Simulation summary

* gallium mononitride (GaN), defect pair of a F interstitial and Be incorporated on the Ga sublattice (F_{i}–Be_{Ga}), q = -1, point group Cs: PBEsol at r²SCAN's lattice Be–F bond length at the defect 1.551 angstrom